formula; space group; system; functional; result
CaF2; -; thin (010)-oriented layer, about 7 Å thick, with Br for the outermost F; HSEsol; computed electronic band gap 6.47 eV
orthorhombic Ta2VMn3Sn2; Amm2; -; PET-OMat-S (machine-learned potential); bulk elastic modulus 107 GPa